DFT results

Within HSE06, on the structure from r2SCAN, C2 Mg1 O6 Pb1 (R-3, no. 148) is found to have an ion-clamped dielectric constant from the HSE06 hybrid functional of 3.16. Ni(CN)2 (Fmm2) was studied in HSE06, on the structure from r2SCAN, where its ion-clamped dielectric constant from the HSE06 hybrid functional equals 2.97.